monoclinic B4C (#8), (31-1) slab by r2SCAN meta-GGA (remark: may be polar) => surface energy σ 3.23 J m-2
Mn13Ge2 (P-1), (001) surface by r2SCAN meta-GGA => surface energy σ 1.48 J m-2
tetragonal NiHf2 (#140), (310) slab, no spin by r2SCAN meta-GGA => surface energy σ 2.08 J m-2
tetragonal InRhAu2 (#123), (110) slab by r2SCAN meta-GGA => surface energy σ 1.04 J m-2
monoclinic Cd2Si2AsP3 (#5), (001) slab by r2SCAN meta-GGA => surface energy σ 0.85 J m-2
orthorhombic Cu2RbS3 (#63), (131) slab by r2SCAN meta-GGA => surface energy σ 0.25 J m-2
hexagonal AlNb4C2 (#194), (20-21) slab by DFT (PBEsol) => surface energy σ 2.69 J m-2
CdAs2 (I4122), (110) surface by r2SCAN+rVV10 => surface energy σ 0.74 J m-2
NaCl-type MnTe, (111) slab by r2SCAN meta-GGA (remark: may be polar) => surface energy σ 1.23 J m-2
Sc3AsTe3 (I4132), (110) surface by r2SCAN+rVV10 => surface energy σ 0.68 J m-2
hexagonal GaMn12Sc2Ge11 (#187), (10-11) slab by r2SCAN meta-GGA => surface energy σ 1.49 J m-2
tetragonal Ni4NbAs2 (#136), (221) slab, no spin by r2SCAN meta-GGA => surface energy σ 1.57 J m-2
MnSn2 (I4/mcm), (211) surface by r2SCAN meta-GGA => surface energy σ 0.75 J m-2
tetragonal Sn2Ba3 (#96), (102) slab by r2SCAN meta-GGA => surface energy σ 0.49 J m-2
1T-GeS2 (#164), (0001) slab by r2SCAN+rVV10 => surface energy σ 0.15 J m-2
orthorhombic Nb14TaHf (#65), (001) slab by r2SCAN meta-GGA => surface energy σ 2.20 J m-2
tetragonal GaTcFe2 (#139), (110) slab by r2SCAN meta-GGA => surface energy σ 2.19 J m-2
Cu7Ge (Fm-3m), (110) surface by r2SCAN meta-GGA => surface energy σ 1.56 J m-2
orthorhombic In2Co (#70), (111) slab, no spin by DFT (PBEsol) => surface energy σ 1.00 J m-2
trigonal Ca2SrBaSi2O8 (#147), (01-11) slab by r2SCAN meta-GGA => surface energy σ 0.78 J m-2
tetragonal NbZrGaO6 (#102), (100) slab by r2SCAN meta-GGA => surface energy σ 1.13 J m-2
Ba2CoH6 (Fm-3m), (331) surface by r2SCAN meta-GGA => surface energy σ 0.54 J m-2
hexagonal OsNa2O4 (#189), (10-10) slab by r2SCAN+rVV10 => surface energy σ 0.61 J m-2
cubic V6GeP (#200), (210) slab by r2SCAN meta-GGA => surface energy σ 2.56 J m-2
monoclinic HI3 (#14), (201) slab by r2SCAN+rVV10 => surface energy σ 0.12 J m-2
rhombohedral Ga3Co6Mn6Ge (#166), (0001) slab by r2SCAN meta-GGA => surface energy σ 1.83 J m-2
pilsenite (Bi4Te3) (R-3m), (10-14) surface by r2SCAN+D4 => surface energy σ 0.46 J m-2
Th3B2N3 (Cmmm), (101) surface by r2SCAN+rVV10 => surface energy σ 1.71 J m-2
tetragonal BiIn2P (#122), (110) slab by r2SCAN meta-GGA => surface energy σ 0.46 J m-2
monoclinic InAsS3 (#8), (010) slab by r2SCAN+rVV10 => surface energy σ 0.52 J m-2
cubic Ni7GdO12 (#204), (211) slab by r2SCAN meta-GGA => surface energy σ 1.52 J m-2
cubic W3Ta (#225), (211) slab by r2SCAN meta-GGA => surface energy σ 3.67 J m-2